DFT results

At the r²SCAN level, Cm(BF$_{4}$)$_{3}$ (space group P6$_{3}$/m) shows a boron electric field gradient (V$_{zz}$) of -1.01 ×10²¹ V/m², an EFG asymmetry parameter η at the B site of 0.01, a magnitude of e²qQ/h at the B site of 0.990 MHz and a highest NQR transition frequency for B of 0.495 MHz.
According to r2SCAN shifted to the HSE06 gap, NaZn2(HPO4)(PO4) (space group P-1) has a direct absorption onset at α = 1 μm⁻¹ of 6.85 eV, a calculated E$_{onset}$ − E$_{g}$ of 0.79 eV, a direct absorption onset at α = 10 μm⁻¹ of 7.55 eV, an α at 589 nm (direct transitions only) of 0.00 per μm and a theoretical maximum power conversion efficiency of a 0.5 μm thick solar cell from direct absorption of 0.0 %.
According to r²SCAN, Pd6Bi2Te (space group Immm) has a bare conduction-electron plasma energy E$_{p}$ of 4.08 eV, a lowest bare plasma energy over all polarisations of 3.41 eV, a lowest plasmon frequency of 13.64 eV, a solar absorptance α$_{s}$ (opaque) of 42 %, a light transmittance τ$_{v}$ of a 10 nm layer of 29 % and a hyperbolic window width of 0.00 eV.
At the r²SCAN level, Nb4Re (space group R-3m) shows a real part of the dielectric function at 633 nm of -4.0 and an imaginary permittivity ε″ at 633 nm of 25.
According to r²SCAN, HfP$_{2}$Y (space group R$\bar{3}$m) has an elastic constant C$_{11}$ of 218 GPa, an elastic constant C$_{12}$ of 57.3 GPa, an elastic constant C$_{13}$ of 80.3 GPa, an elastic constant C$_{33}$ of 198 GPa, an elastic constant C$_{44}$ of 101 GPa and an elastic constant C$_{14}$ of 31.4 GPa.
At the r2SCAN+rVV10 level, C$_{17}$H$_{18}$OS$_{2}$ (space group Iba2) shows a m$_{h}$* along c of 3.4 mₑ, a hole effective mass along a of 18 mₑ and a hole effective mass along b of 38 mₑ.
According to r²SCAN, Al$_{2}$CNOSc (space group R$\bar{3}$m) has a nitrogen electric field gradient (V$_{zz}$) of -0.82 ×10²¹ V/m², an EFG asymmetry parameter η at the N site of 0.00, a magnitude of e²qQ/h at the N site of 0.404 MHz and a highest NQR transition frequency for N of 0.303 MHz.
At the r2SCAN+rVV10 level, BiLaY (space group I4/mmm) shows a lanthanum electric field gradient (V$_{zz}$) of -20.8 ×10²¹ V/m², an EFG asymmetry parameter η at the La site of 0.29, a magnitude of e²qQ/h at the La site of 104 MHz, a highest NQR transition frequency for La of 22.0 MHz, an yttrium electric field gradient (V$_{zz}$) of -3.96 ×10²¹ V/m² and an EFG asymmetry parameter η at the Y site of 0.00.